Computed values

CoSi (cobalt monosilicide) (P2_13), suspended (100)-oriented film, 0.88 nm in thickness,, at 300 K, transport along the less conducting in-plane <100> axis, 16 atomic layers thick, two Co/Si surfaces each cut 0.87 Å above the adjacent Co/Si layer / RPBE on rescaled r2SCAN geometries (remark: not checked against measurements; functionals differ widely on its moments) / ballistic-limit G/W (chemical potential shift Δμ = -0.2 eV) 3.10 G₀/nm / ballistic-limit G/W (chemical potential shift Δμ = -0.1 eV) 3.22 G₀/nm / ballistic-limit G/W (chemical potential shift Δμ = +0.1 eV) 4.11 G₀/nm / ballistic-limit G/W (chemical potential shift Δμ = +0.2 eV) 2.86 G₀/nm
adsorbate-free m-HfO2(-111), etch step *Hf + *OH + HCl(g) → *Hf-Cl + H2O(g) (HCl turning OH into H2O; once the site has reacted with 1 HCl), 1.31 nm² supercell / HSE06-D3(BJ)//r2SCAN+rVV10 (remark: not checked against measurements; a barrierless path may exist; other bonds change too) / overall barrier including desorption (largest rise from any state to a later one) 0.65 eV
GaN (gallium nitride) (F-43m), Zr_Ga at the (111) intrinsic stacking fault, in the q = +1 charge state / r²SCAN / Bader charge on Zr at the site closest to the fault plane 2.32 e / d_min(Zr–X) at the site nearest the fault plane, X = any neighboring atom 2.054 angstrom / Q_Bader(Zr), far from the fault 2.30 e / distance between Zr and its closest neighboring atom, far from the fault 2.052 angstrom
ZnInGaO4 (indium gallium zinc oxide) (R3m), Cr dopant on a Ga site (Cr(Ga)), ordered host, defect charge +1, spin moment 2 μB per defect, carrier scattering of phonons omitted, defect density 1E20/cm³, direction-averaged / r2SCAN + T-matrix and Boltzmann transport (remark: this method missed its lab check on dopants that give free carriers; leaves out scattering by the defect's spin or reorientation; the real, disordered material conducts heat much less well) / lattice thermal conductivity at 300 K with defect scattering from the mass difference only 24.6 W/m·K
amorphous In-Ga-Zn-O (In:Ga:Zn = 2:1:1), O atom (bonded to 2 In, 1 Ga and 1 Zn; 3.60 Å from the defect) at an O vacancy (charge 0; the missing O was bonded to 3 In and 1 Zn; nearest metals Zn at 1.8 Å, In at 1.9 Å, In at 2.1 Å, In at 2.2 Å and In at 3.6 Å) / HSE06 on r2SCAN geometries (remark: such values missed their lab check; a learned potential made the glass; includes a lasting rearrangement of the glass) / nuclear quadrupole coupling constant C_Q of ¹⁷O 1.45 MHz
gas-phase reaction CoCl2(NCMe) → CoCl2 + MeCN, NCMe: acetonitrile / a collision-limit estimate on r2SCAN-D4//PBE0-D3(BJ) (remark: not checked against measurements) / maximum possible log10 k∞ at 200 °C, k∞ in s⁻¹ 6.0 / maximum possible log10 k∞ at 300 °C, k∞ in s⁻¹ 7.7 / maximum possible log10 k∞ at 400 °C, k∞ in s⁻¹ 8.9
alpha-quartz silica, Sn–O defect pair (Sn(Si)–O(i)), charge +2, C1 symmetry, local vibrational mode: the only one, mainly a stretch of O-O / HSE06 at r2SCAN's lattice (remark: its lab check passed, but had no case like this) / harm. freq. 1642 cm⁻¹
W (tungsten) (Im-3m), randomly distributed O interstitials, 6.0 defects per 100 lattice sites / r2SCAN on PBEsol geometries / density of states at the Fermi level 0.42 states/(eV atom)